CaZrO3 perovskite, (110) film at +2% biaxial strain, space group Pnma, pseudocubic axes a ≤ b, single domain at 0 K and fixed strain
functional: r²SCAN+rVV10 with PBEsol's Born charges and ε∞
remark: not checked against measurements
mean static relative permittivity: 46.1
zero-frequency dielectric constant for E ⊥ film plane: 29.9
a-axis static dielectric constant: 29.4
static relative permittivity along the b axis: 29.4
ε_c(0): 79.5